First-principles data

Formula	Space group	Case	Theory	Remark	V/N [A^3/atom]
NaAgTa2N4 (sodium silver tantalum nitride)	P1, no. 1	at 4 GPa	r2SCAN	-	14.6
La3SnN2	I4/mmm	-	SOGGA11	-	23.9
C7H3F2P	P21/m, no. 11	-	r2SCAN+D4	-	13.1
Hf2SiPTe2	P-4m2, no. 115	-	r2SCAN+rVV10	-	22.2
Cs2TiBr4I2	Immm	-	LDA	-	31.9
La3CuZrS7 (lanthanum copper zirconium sulfide)	P63, no. 173	-	PBEsol	-	22.9
ordered La2Ni3RhSi0.5Ge3.5	I-42m, no. 121	-	r2SCAN	-	17.3
ZrSeTe	I212121, no. 24	-	r2SCAN	-	38.0
ordered Hg0.5Zn0.5Se	Cm, no. 8	-	Stillinger-Weber (force field)	-	25.3
intermetallic MnPtAl	P63/mmc, no. 194	-	vdW-DF-cx	-	14.3
NaAgGaAlO4	I-4, no. 82	I-4 order with 33% unlike pairs	SevenNet-l3i5 (machine-learned potential)	-	13.4
Ti3Au3Zn3Al2Ga	P-1, no. 2	P-1 order with 67% unlike pairs	PBEsol	-	15.3
Ca2Cr2O5 (calcium chromium oxide)	P4/mmm, no. 123	-	PBEsol	not the ground state	11.4
Co4AsP3Te4	Cm, no. 8	-	PBEsol	-	16.9
intermetallic IrCu2Al4	Cmmm, no. 65	at 6 GPa	PET-OMAD-S (machine-learned potential)	-	13.7
intermetallic MgTaPtAu	P4mm, no. 99	-	SCAN+rVV10	-	15.9